Calculated properties

We ran r2SCAN on Rh7Pt2 (space group P-31m) and found that its imaginary dielectric function ε2 (interband only) at 0.5 eV is 132, its imaginary dielectric function ε2 (interband only) at 0.75 eV is 75, its imaginary dielectric function ε2 (interband only) at 1 eV is 61, its imaginary dielectric function ε2 (interband only) at 1.25 eV is 50, its imaginary dielectric function ε2 (interband only) at 1.5 eV is 42 and its imaginary dielectric function ε2 (interband only) at 2 eV is 29.

When ZrCo4Ag (space group F-43m) is calculated with r2SCAN, the imaginary dielectric function ε2 (interband only) at 3 eV is 14 and the imaginary dielectric function ε2 (interband only) at 5 eV is 8.3.

When Ca1 Ni4 Sn12 (space group #204) is calculated with r2SCAN, the imaginary dielectric function ε2 (interband only) at 0.5 eV is 130, the imaginary dielectric function ε2 (interband only) at 0.75 eV is 75, the imaginary dielectric function ε2 (interband only) at 1 eV is 57, the imaginary dielectric function ε2 (interband only) at 1.25 eV is 43, the imaginary dielectric function ε2 (interband only) at 1.5 eV is 39 and the imaginary dielectric function ε2 (interband only) at 2 eV is 30.

When Ba2Mg6PdZn (space group Fm-3m) is calculated with r2SCAN, the imaginary dielectric function ε2 (interband only) at 0.5 eV is 22, the imaginary dielectric function ε2 (interband only) at 0.75 eV is 22, the imaginary dielectric function ε2 (interband only) at 1 eV is 22, the imaginary dielectric function ε2 (interband only) at 1.25 eV is 23, the imaginary dielectric function ε2 (interband only) at 1.5 eV is 23 and the imaginary dielectric function ε2 (interband only) at 2 eV is 19.

When Cu1 Fe1 P1 (space group #129) is calculated with r2SCAN, the imaginary dielectric function ε2 (interband only) at 0.5 eV is 25, the imaginary dielectric function ε2 (interband only) at 0.75 eV is 37, the imaginary dielectric function ε2 (interband only) at 1 eV is 36, the imaginary dielectric function ε2 (interband only) at 1.25 eV is 23, the imaginary dielectric function ε2 (interband only) at 1.5 eV is 29 and the imaginary dielectric function ε2 (interband only) at 2 eV is 25.

When Ca2 In1 Pd4 Sn3 (space group #115) is calculated with r2SCAN, the imaginary dielectric function ε2 (interband only) at 3 eV is 4.8 and the imaginary dielectric function ε2 (interband only) at 5 eV is 6.1.

When Ga1 Mn1 Pt1 V1 (space group #216) is calculated with r2SCAN, the imaginary dielectric function ε2 (interband only) at 0.5 eV is 23, the imaginary dielectric function ε2 (interband only) at 0.75 eV is 3.9, the imaginary dielectric function ε2 (interband only) at 1 eV is 2.1, the imaginary dielectric function ε2 (interband only) at 1.25 eV is 5.1, the imaginary dielectric function ε2 (interband only) at 1.5 eV is 9.6 and the imaginary dielectric function ε2 (interband only) at 2 eV is 21.

When Ta4ZnC3 (space group P63/mmc) is calculated with r2SCAN, the imaginary dielectric function ε2 (interband only) at 0.5 eV is 45, the imaginary dielectric function ε2 (interband only) at 0.75 eV is 35, the imaginary dielectric function ε2 (interband only) at 1 eV is 38, the imaginary dielectric function ε2 (interband only) at 1.25 eV is 36, the imaginary dielectric function ε2 (interband only) at 1.5 eV is 39 and the imaginary dielectric function ε2 (interband only) at 2 eV is 23.